We ran DFT-r2SCAN on Zn₂Ni₂Y (I4/mmm, tetragonal) and found that its V/N is 15.8 Å³ per atom. We ran DFT-HSE06 on Pu₂CdMgO₈ (Cmmm, orthorhombic) and found that its theoretical band gap Eg is 2.42 eV. When KCsC₂ (Pnma, orthorhombic) is calculated with DFT-r2SCAN, the energy spacing of the two uppermost valence bands is 0.00 eV. We ran r2SCAN+rVV10 on Tl₂TeBr₂Cl₄ (I4/m, tetragonal) and found that its average atomic basin volume of thallium from Bader analysis is 31.1 Å3, its average atomic basin volume of tellurium from Bader analysis is 17.5 Å3, its average atomic basin volume of bromine from Bader analysis is 33.8 Å3 and its average atomic basin volume of chlorine from Bader analysis is 29.2 Å3. We ran DFT-r2SCAN on Ga₄Co₉Ce (I4/mcm, tetragonal) and found that its n(Ga 4s) per atom summed over filled states is 1.2, its centre of gravity of the occupied Ga 4s states with respect to the Fermi energy is -7.30 eV, its n(Ga 4p) per atom summed over filled states is 2.5 and its centre of gravity of the occupied Ga 4p states with respect to the Fermi energy is -3.66 eV. When Al₅Rh₄Ni (P4/mmm, tetragonal) is calculated with DFT-r2SCAN, the Ni 3d PDOS at EF (states/eV/Ni atom) is 0.66, the Rh 4d PDOS at EF (states/eV/Rh atom) is 0.37 and the Al 3p PDOS at EF (states/eV/Al atom) is 0.18. We ran r2SCAN+rVV10 on C9H14BrNO (Cc) and found that its N quadrupolar coupling magnitude is 1.84 MHz, its highest N NQR frequency is 1.59 MHz, its Vzz(Br) is 71.6 ×10²¹ V/m², its (Vxx − Vyy)/Vzz at the Br site is 0.04, its Br quadrupolar coupling magnitude is 535 MHz and its highest Br NQR frequency is 267 MHz. When GaAuLa₂Se₅ (Cmc2₁, orthorhombic) is calculated with r2SCAN+rVV10, the hole mass along the a-axis is 0.65 m_0, the m*h,b is 1.1 m_0 and the hole effective mass along c is 1.5 m_0.